First-principles data

1. Zr-Ag-In-Sn compound Zr₂Ag₂In₃Sn [No. 69]: r2SCAN unit-cell parameter a 8.429 Å, unit-cell parameter b 8.791 Å, cell parameter along the c axis 8.993 Å, density 8.586 g/cm^3, mean nearest-neighbour distance 3.045 Å
2. Mg-Co-Al compound Mg₅Co₆Al [No. 71]: PBEsol bulk modulus 98 GPa
3. Sr-Ag compound Sr₅Ag [No. 123], ε_biax = +2% in the (100) plane: r2SCAN density of states within about 0.2 eV of the Fermi energy 1.127 states/eV per atom, mean in-plane stress (negative in compression) 0.670 GPa
4. Sr2RuZnO6 [C2/m]: PBEsol mean atomic volume 12.1 Å³/atom
5. Ga3PAsSb [P3m1], P3m1 order with 33% unlike pairs: HSE06 computed band-gap energy 0.46 eV
6. Ir-Rh-Al compound IrRh₃Al₁₂ [No. 44]: SevenNet-0 (machine-learned potential) formation enthalpy -0.66 eV atom⁻¹
7. magnesium vanadium oxide (MgVO₂) [No. 12]: PBEsol+SOC largest single-site spin moment (m_max) 2.160 Bohr magnetons, maximum on-site orbital magnetic moment (absolute value) 0.026 Bohr magnetons
8. tetragonal lead titanate, sheared by +0.75% between the [110] and [001] axes: HSE06 mean nearest-neighbour distance 1.965 Å, shortest O–X distance (X in the first shell) 1.716 Å, first-shell O bond distance (max.) 1.977 Å
9. zirconium monosilicide [No. 65], fixed TiSi cell: r2SCAN+rVV10 density of states within about 0.2 eV of the Fermi energy 0.308 states/eV per atom, Fermi-surface average of vF 8.205 10⁵ m/s
10. Pt₃SSe₅ [No. 157]: vdW-DF2 mean atomic volume 24.1 Å³/atom
11. CsNO2 [P3121]: HSE06 computed Eg^dir 4.491 eV
12. potassium sodium samarium chloride (K₂NaSmCl₆) [No. 225]: PET-OMat-S (machine-learned potential) mean atomic volume 31.9 Å³/atom
13. PdRu [P-3m1]: PBEsol mean atomic volume 13.9 Å³/atom
14. LuGaB2O6 [R-3]: PBEsol lowest optical-branch frequency at the BZ center (negative for an imaginary mode) 129.2 cm-1, mean clamped-ion dielectric constant 3.624, direction-averaged n(0) 1.904, refractive index difference ne − no -0.098
15. Sc-Mn-Al compound ScMn₂Al₅ [No. 139], ε_biax = +1.6% in the (001) plane: r2SCAN mean atomic volume 15.8 Å³/atom
16. calcium copper arsenide (CaCu₄As₂) [No. 136]: r2SCAN computed band-gap energy 0.00 eV